Calculated properties

Compound; Symmetry; Case; Theory; Remark; Result; experiment
cubic Laves phase V2Hf; -; Ta_Hf, site fraction 1/8; r2SCAN meta-GGA; -; "unit-cell edge length a 7.271 Å; avg. dopant–NN distance (16 neighbors) 2.997 Å; relative variation of the volume per atom -0.865 %"; -
BaLaFe2O6; Fm-3m; -; DFT (PBEsol); -; average volume per atom 11.5 Å³/atom; -
orthorhombic GeS; Pnma, no. 62; -; DFT (PBE); -; computed band gap 1.09 eV; band gap 1.6 eV
tetragonal Hf2CN; P4/mmm, no. 123; -; SevenNet-0 (machine-learned potential); -; θ_D from elastic constants 454.2 K; -
orthorhombic VTa4; Fmmm, no. 69; (010) facet, 9.2-Å-thick slab; DFT (PBE); -; WF 4.34 eV; -
trigonal GaLiS2; P-3m1, no. 164; P_S, site fraction 1/18; DFT (PBEsol); -; substitutional energy 2.39 eV; -
monoclinic Ga2RbCsS4; C2, no. 5; -; SevenNet-0+D3(BJ) (machine-learned potential); -; minimum optical phonon frequency ω_min at the Γ point (imaginary modes negative) 37.58 cm⁻¹; -
triclinic AlGaIn2SeS5; P1, no. 1; -; DFT (PBE); -; average volume per atom 21.0 Å³/atom; -
tetragonal AlLiO2; P41212, no. 92; -; revTPSS; -; computed band gap 4.62 eV; -
rock-salt SrS; Fm-3m, no. 225; (110) facet, 8.5-Å-thick slab; DFT (PBE); -; ionization potential 4.21 eV; -
rhombohedral GeSb2SeTe3; R3m, no. 160; 2D form, 2-layer; rev-vdW-DF2; -; "average nearest-neighbor distance 2.929 Å; separation of the outermost nuclei along the surface normal 24.45 Å; average interlayer spacing 13.65 Å"; -
orthorhombic MoWO6; Pmn21, no. 31; 2D form, 1 layer thick; DFT (PBE); doubtful; ionization potential 8.67 eV; -